DFT results

| compound | system | theory | remark | result |
|---|---|---|---|---|
| amorphous indium gallium zinc oxide with an atomic ratio of In:Ga:Zn = 3:1:1 | O atom (bonded to 3 In at 2.06 to 2.18 Å), pristine structure from quench run 5 | r2SCAN | such values missed their lab check; a learned potential made the glass | ¹⁷O QCC (C_Q) 3.10 MHz; asymmetry ηQ of the quadrupole coupling tensor 0.62 |
| amorphous In-Ga-Zn oxide (In:Ga:Zn = 2:3:1) | O atom (bonded to 3 In and 1 Ga; 3.87 Å from the defect) at interstitial H (charge +1; as a hydroxyl; nearest metals Ga at 2.5 Å, In at 2.6 Å, In at 2.6 Å, In at 2.8 Å and Zn at 3.2 Å) | r2SCAN | such values missed their lab check; a learned potential made the glass; includes a lasting rearrangement of the glass | ¹⁷O QCC (C_Q) -0.90 MHz; asymmetry ηQ of the quadrupole coupling tensor 0.60 |
| amorphous indium gallium zinc oxide with an atomic ratio of In:Ga:Zn = 2:1:3 | O atom (bonded to 1 In, 1 Ga and 1 Zn; 2.93 Å from the defect) at an O vacancy holding two H (charge 0; as two H on metals; the missing O was bonded to 2 In and 2 Zn; nearest metals In at 2.2 Å, In at 2.2 Å, Zn at 2.4 Å, Zn at 3.1 Å and Zn at 3.1 Å) | LAK on r²SCAN geometries | such values missed their lab check; a learned potential made the glass | ¹⁷O QCC (C_Q) 4.59 MHz |
| amorphous In-Zn-O with In:Zn = 5:1 | O atom (bonded to 2 In and 2 Zn; 2.70 Å from the defect) at interstitial H (charge -1; as H on metal; nearest metals In at 1.9 Å, In at 2.0 Å, In at 2.8 Å, Zn at 3.0 Å and In at 3.2 Å) | HSE06 on r²SCAN geometries | such values missed their lab check; a learned potential made the glass; usually not the lowest form at this charge; includes a lasting rearrangement of the glass | ¹⁷O QCC (C_Q) -1.70 MHz |
| amorphous indium gallium zinc oxide with an atomic ratio of In:Ga:Zn = 1:3:6 | O atom (bonded to 2 Ga and 1 Zn at 1.84 to 1.99 Å), pristine structure from quench run 7 | r2SCAN | such values missed their lab check; a learned potential made the glass | ¹⁷O QCC (C_Q) 5.18 MHz; asymmetry ηQ of the quadrupole coupling tensor 0.23 |
| amorphous indium gallium zinc oxide with an atomic ratio of In:Ga:Zn = 4:1:1 | O atom (neighbours Zn at 1.97 Å (which has 5 O), Ga at 1.97 Å (4 O), In at 2.19 Å (3 O), In at 2.22 Å (6 O); 3.6 Å from the defect) at an O vacancy (charge 0; the missing O was bonded to 3 In; nearest metals In at 1.5 Å, In at 2.3 Å, In at 2.8 Å, In at 3.8 Å and In at 3.9 Å) | r2SCAN | such values missed their lab check; a learned potential made the glass; includes a lasting rearrangement of the glass | ¹⁷O QCC (C_Q) 2.10 MHz; asymmetry ηQ of the quadrupole coupling tensor 0.79 |
| amorphous In-Ga oxide (In:Ga = 1:5) | O atom (bonded to 1 In and 2 Ga; 2.90 Å from the defect) at an O vacancy (charge +2; the missing O was bonded to 3 Ga; nearest metals Ga at 1.7 Å, Ga at 2.1 Å, Ga at 2.2 Å, Ga at 2.5 Å and Ga at 3.3 Å) | HSE06 on r²SCAN geometries | such values missed their lab check; a learned potential made the glass | ¹⁷O QCC (C_Q) 5.81 MHz |
| amorphous In-Ga-Zn oxide (In:Ga:Zn = 10:1:1) | O atom (bonded to 3 In; 3.77 Å from the defect) at interstitial H (charge -1; as a hydroxyl; nearest metals In at 2.4 Å, In at 2.7 Å, In at 2.8 Å, Ga at 2.9 Å and In at 3.4 Å) | LAK on r²SCAN geometries | such values missed their lab check; a learned potential made the glass; the structure isn't a minimum in HSE06; it may ionize in a larger cell; metals trap two of the electrons, and in HSE06 such forms are almost never as stable as charge +1; includes a lasting rearrangement of the glass | ¹⁷O QCC (C_Q) 3.71 MHz |
| amorphous indium gallium zinc oxide with an atomic ratio of In:Ga:Zn = 1:3:2 | O atom (bonded to 2 Ga and 1 Zn; 3.09 Å from the defect) at an O vacancy (charge 0; the missing O was bonded to 2 Ga and 1 Zn; nearest metals Ga at 1.5 Å, Ga at 1.6 Å, Zn at 1.9 Å, Ga at 3.5 Å and Zn at 3.5 Å) | HSE06 on r²SCAN geometries | such values missed their lab check; a learned potential made the glass | ¹⁷O QCC (C_Q) 4.84 MHz |
| melt-quenched amorphous InGaZnO4 (quench rate 3 K/ps) | O atom (bonded to 2 In, 1 Ga and 1 Zn; to 1 In, 1 Ga and 1 Zn without the defect; 3.04 Å from the defect) at an O vacancy with one H 3.6 Å away (charge -1; as H on metal; the missing O was bonded to 2 In and 1 Zn; the metals nearest to the vacant site are Zn at 1.4 Å, Ga at 1.5 Å, In at 2.4 Å, Zn at 2.9 Å and Zn at 3.5 Å) | LAK on r²SCAN geometries | such values missed their lab check; a learned potential made the glass; metals trap two of the electrons, and in HSE06 such forms are almost never as stable as charge +1; the sign means little, as η is near 1 | ¹⁷O QCC (C_Q) -3.21 MHz |
| amorphous Ga-Zn oxide (Ga:Zn = 1:5) | O atom (bonded to 4 Zn; 3.19 Å from the defect) at interstitial H (charge -1; as a hydroxyl; nearest metals Zn at 2.5 Å, Zn at 2.5 Å, Zn at 2.6 Å, Zn at 2.6 Å and Zn at 2.9 Å) | LAK on r²SCAN geometries | such values missed their lab check; a learned potential made the glass; it may ionize in a larger cell; metals trap two of the electrons, and in HSE06 such forms are almost never as stable as charge +1; includes a lasting rearrangement of the glass | ¹⁷O QCC (C_Q) -1.48 MHz |
| amorphous indium gallium zinc oxide with an atomic ratio of In:Ga:Zn = 3:2:1 | O atom (bonded to 2 In, 1 Ga and 1 Zn at 1.96 to 2.32 Å), pristine structure from quench run 8 | HSE06 on r²SCAN geometries | such values missed their lab check; a learned potential made the glass | ¹⁷O QCC (C_Q) -2.70 MHz |
| amorphous In-Zn-O with In:Zn = 1:5 | O atom (bonded to 4 Zn; 3.36 Å from the defect) at an O vacancy holding two H (charge 0; as two H on metals; the missing O was bonded to 2 In and 2 Zn; nearest metals Zn at 2.1 Å, Zn at 2.1 Å, In at 2.2 Å, In at 2.8 Å and Zn at 3.2 Å) | LAK on r²SCAN geometries | such values missed their lab check; a learned potential made the glass | ¹⁷O QCC (C_Q) -2.67 MHz |
| amorphous Ga-Zn-O with Ga:Zn = 5:1 | O atom (bonded to 3 Ga at 1.80 to 2.13 Å), pristine structure from quench run 8 | HSE06 on r²SCAN geometries | such values missed their lab check; a learned potential made the glass | ¹⁷O QCC (C_Q) 5.59 MHz |
| amorphous Ga-Zn-O with Ga:Zn = 2:1 | O atom (bonded to 3 Ga; 3.14 Å from the defect) at interstitial H (charge +1; as a hydroxyl; nearest metals Ga at 2.5 Å, Zn at 2.6 Å, Ga at 3.2 Å, Zn at 3.3 Å and Ga at 3.3 Å) | HSE06 on r²SCAN geometries | such values missed their lab check; a learned potential made the glass; includes a lasting rearrangement of the glass | ¹⁷O QCC (C_Q) 6.14 MHz |
| Ga2O3 with an amorphous structure | O atom (bonded to 3 Ga; 3.51 Å from the defect) at an O vacancy holding one H (charge +1; as H on metal; the missing O was bonded to 3 Ga; nearest metals Ga at 2.0 Å, Ga at 2.0 Å, Ga at 2.2 Å, Ga at 3.1 Å and Ga at 3.3 Å) | r2SCAN | such values missed their lab check; a learned potential made the glass | ¹⁷O QCC (C_Q) 6.08 MHz; asymmetry ηQ of the quadrupole coupling tensor 0.33 |
| In2O3 with an amorphous structure | O atom (bonded to 4 In; 3.01 Å from the defect) at an O vacancy (charge +2; the missing O was bonded to 4 In; nearest metals In at 2.4 Å, In at 2.4 Å, In at 2.4 Å, In at 2.5 Å and In at 3.1 Å) | HSE06 on r²SCAN geometries | such values missed their lab check; a learned potential made the glass | ¹⁷O QCC (C_Q) 0.62 MHz |
| amorphous Ga-Zn oxide (Ga:Zn = 1:1) | O atom (bonded to 2 Ga and 1 Zn; 3.69 Å from the defect) at an O vacancy (charge +2; the missing O was bonded to 2 Ga and 1 Zn; nearest metals Ga at 2.0 Å, Ga at 2.1 Å, Zn at 2.1 Å, Ga at 2.2 Å and Ga at 3.2 Å) | LAK on r²SCAN geometries | such values missed their lab check; a learned potential made the glass; includes a lasting rearrangement of the glass | ¹⁷O QCC (C_Q) 5.53 MHz |
| amorphous In-Ga oxide (In:Ga = 1:2) | O atom (bonded to 1 In and 2 Ga; 2.67 Å from the defect) at an O vacancy (charge 0; the missing O was bonded to 3 Ga; nearest metals Ga at 1.4 Å, Ga at 1.6 Å, Ga at 2.3 Å, In at 3.2 Å and In at 3.7 Å) | LAK on r²SCAN geometries | such values missed their lab check; a learned potential made the glass; includes a lasting rearrangement of the glass | ¹⁷O QCC (C_Q) 4.93 MHz |
| amorphous indium gallium zinc oxide with an atomic ratio of In:Ga:Zn = 1:2:1 | O atom (bonded to 1 In and 2 Ga; 3.20 Å from the defect) at an O vacancy (charge 0; the missing O was bonded to 1 In and 2 Ga; nearest metals Ga at 1.4 Å, Ga at 1.5 Å, In at 3.3 Å, In at 3.4 Å and Ga at 3.5 Å) | LAK on r²SCAN geometries | such values missed their lab check; a learned potential made the glass; includes a lasting rearrangement of the glass | ¹⁷O QCC (C_Q) 4.94 MHz |
| amorphous In-Zn-O with In:Zn = 1:3 | O atom (bonded to 2 In and 2 Zn; 2.65 Å from the defect) at an O vacancy (charge 0; the missing O was bonded to 2 In and 2 Zn; nearest metals In at 1.5 Å, In at 2.0 Å, Zn at 2.5 Å, Zn at 2.9 Å and Zn at 3.0 Å) | HSE06 on r²SCAN geometries | such values missed their lab check; a learned potential made the glass; includes a lasting rearrangement of the glass | ¹⁷O QCC (C_Q) 2.35 MHz |
| amorphous In-Ga-O with In:Ga = 2:1 | O atom (neighbours In at 2.08 Å (which has 6 O), In at 2.11 Å (6 O), In at 2.13 Å (5 O); 2.84 Å from the defect) at an O vacancy holding one H (charge -1; as H on metal; the missing O was bonded to 2 In and 1 Ga; nearest metals In at 1.9 Å, In at 2.0 Å, Ga at 2.8 Å, In at 3.4 Å and In at 3.4 Å) | r2SCAN | such values missed their lab check; a learned potential made the glass; it may ionize in a larger cell; metals trap two of the electrons, and in HSE06 such forms are almost never as stable as charge +1; includes a lasting rearrangement of the glass | ¹⁷O QCC (C_Q) 5.06 MHz; asymmetry ηQ of the quadrupole coupling tensor 0.34 |
| amorphous In-Ga-O with In:Ga = 3:1 | O atom (bonded to 4 In at 2.14 to 2.37 Å), pristine structure from quench run 6 | HSE06 on r²SCAN geometries | such values missed their lab check; a learned potential made the glass | ¹⁷O QCC (C_Q) 2.32 MHz |
| amorphous Ga-Zn-O with Ga:Zn = 1:2 | O atom (bonded to 2 Ga and 1 Zn; 3.46 Å from the defect) at interstitial H (charge -1; as a hydroxyl; nearest metals Zn at 2.5 Å, Ga at 2.5 Å, Zn at 2.6 Å, Ga at 2.7 Å and Zn at 2.8 Å) | LAK on r²SCAN geometries | such values missed their lab check; a learned potential made the glass; it may ionize in a larger cell; metals trap two of the electrons, and in HSE06 such forms are almost never as stable as charge +1 | ¹⁷O QCC (C_Q) 5.36 MHz |
| amorphous In-Zn-O with In:Zn = 2:1 | O atom (bonded to 3 In at 2.05 to 2.15 Å), pristine structure from quench run 6 | r2SCAN | such values missed their lab check; a learned potential made the glass | ¹⁷O QCC (C_Q) 3.16 MHz; asymmetry ηQ of the quadrupole coupling tensor 0.51 |
| amorphous In-Zn-O with In:Zn = 1:1 | O atom (bonded to 3 In and 1 Zn; 3.05 Å from the defect) at an O vacancy holding one H (charge +1; as H on metal; the missing O was bonded to 2 In and 2 Zn; nearest metals Zn at 1.9 Å, In at 2.1 Å, Zn at 2.6 Å, In at 3.0 Å and In at 3.6 Å) | r2SCAN | such values missed their lab check; a learned potential made the glass; the sign means little, as η is near 1 | ¹⁷O QCC (C_Q) 3.65 MHz; asymmetry ηQ of the quadrupole coupling tensor 0.95 |
| amorphous indium gallium zinc oxide with an atomic ratio of In:Ga:Zn = 2:1:1 | O atom (bonded to 3 In and 1 Ga; 3.55 Å from the defect) at interstitial H (charge +1; as a hydroxyl; nearest metals Ga at 2.3 Å, In at 2.6 Å, In at 2.8 Å, Ga at 3.1 Å and In at 3.2 Å) | r2SCAN | such values missed their lab check; a learned potential made the glass; includes a lasting rearrangement of the glass | ¹⁷O QCC (C_Q) 2.54 MHz; asymmetry ηQ of the quadrupole coupling tensor 0.49 |
| amorphous In-Zn oxide (In:Zn = 1:2) | O atom (bonded to 2 In and 2 Zn; 3.28 Å from the defect) at interstitial H (charge +1; as a hydroxyl; nearest metals Zn at 2.4 Å, Zn at 2.4 Å, Zn at 2.5 Å, Zn at 2.6 Å and In at 2.6 Å) | HSE06 on r²SCAN geometries | such values missed their lab check; a learned potential made the glass; the sign means little, as η is near 1 | ¹⁷O QCC (C_Q) -1.73 MHz |
| amorphous indium gallium zinc oxide with an atomic ratio of In:Ga:Zn = 1:4:1 | O atom (bonded to 1 In and 2 Ga; 2.91 Å from the defect) at an O vacancy (charge +2; the missing O was bonded to 1 Ga and 2 Zn; nearest metals Ga at 2.2 Å, Zn at 2.4 Å, Zn at 2.6 Å, Ga at 3.2 Å and Ga at 3.5 Å) | LAK on r²SCAN geometries | such values missed their lab check; a learned potential made the glass; includes a lasting rearrangement of the glass | ¹⁷O QCC (C_Q) 4.67 MHz |
| amorphous In-Ga-O with In:Ga = 1:1 | O atom (bonded to 3 In and 1 Ga; 3.36 Å from the defect) at an O vacancy with one H 2.1 Å away (charge -1; as H on metal; the missing O was bonded to 1 In and 2 Ga; the metals nearest to the vacant site are Ga at 1.4 Å, In at 1.7 Å, Ga at 2.5 Å, Ga at 3.4 Å and Ga at 3.4 Å) | HSE06 on r²SCAN geometries | such values missed their lab check; a learned potential made the glass; the structure isn't a minimum in HSE06; metals trap two of the electrons, and in HSE06 such forms are almost never as stable as charge +1 | ¹⁷O QCC (C_Q) 1.74 MHz |
| amorphous indium gallium zinc oxide with an atomic ratio of In:Ga:Zn = 2:1:2 | O atom (bonded to 2 In and 2 Zn; 3.80 Å from the defect) at an O vacancy (charge 0; the missing O was bonded to 1 Ga and 3 Zn; nearest metals Zn at 1.2 Å, Ga at 1.9 Å, Zn at 2.3 Å, Zn at 2.6 Å and Zn at 3.6 Å) | r2SCAN | such values missed their lab check; a learned potential made the glass | ¹⁷O QCC (C_Q) -1.26 MHz; asymmetry ηQ of the quadrupole coupling tensor 0.83 |
| amorphous In-Ga-Zn oxide (In:Ga:Zn = 1:1:4) | O atom (bonded to 1 In and 3 Zn; 3.27 Å from the defect) at interstitial H (charge +1; as a hydroxyl; nearest metals Zn at 2.4 Å, Zn at 2.4 Å, Zn at 2.4 Å, Zn at 2.6 Å and In at 2.7 Å) | LAK on r²SCAN geometries | such values missed their lab check; a learned potential made the glass; includes a lasting rearrangement of the glass | ¹⁷O QCC (C_Q) 3.15 MHz |